Simulation summary

Task: estimate the r²SCAN result for CoPt2S4 [Imma].
Answer: width of the energy range where the principal components of Re ε differ in sign 0.00 eV and average interband ε₂ between 800 and 2500 nm 14

Task: estimate the r²SCAN result for Ca$_3$Ag$_4$Sn$_2$ [C2/m, No. 12].
Answer: width of the energy range where the principal components of Re ε differ in sign 0.00 eV and average interband ε₂ between 800 and 2500 nm 25

Q: What does r²SCAN give for Ag$_2$CuS$_2$ [Immm, No. 71]?
A: The width of the energy range where the principal components of Re ε differ in sign is 0.37 eV and the average interband ε₂ between 800 and 2500 nm is 2.9.

Q: What does r²SCAN give for YAuZn4 [P-6m2]?
A: The width of the energy range where the principal components of Re ε differ in sign is 0.00 eV and the average interband ε₂ between 800 and 2500 nm is 40.

Task: estimate the r²SCAN result for Sc$_2$Mg$_3$Ag$_3$ [R3m, No. 160].
Answer: width of the energy range where the principal components of Re ε differ in sign 0.00 eV and average interband ε₂ between 800 and 2500 nm 35

Task: estimate the r²SCAN result for Ba$_3$Al$_2$Ge$_2$ [Immm, No. 71].
Answer: width of the energy range where the principal components of Re ε differ in sign 0.26 eV and average interband ε₂ between 800 and 2500 nm 9.3

Task: estimate the r²SCAN result for SrGeN [P4/nmm, No. 129].
Answer: width of the energy range where the principal components of Re ε differ in sign 1.86 eV and average interband ε₂ between 800 and 2500 nm 3.6

Task: estimate the r²SCAN result for Pt$_5$AgGe [P4/mmm, No. 123].
Answer: width of the energy range where the principal components of Re ε differ in sign 0.00 eV and average interband ε₂ between 800 and 2500 nm 43